Sr2GeS4 (P21/m) / HSE06 / calculated band gap Eg: 3.52 eV
niobium zirconium nitride (NbZr5N5) (C2/m) / r2SCAN / average distance from the Nb site to its 6 nearest neighbors: 2.271 Å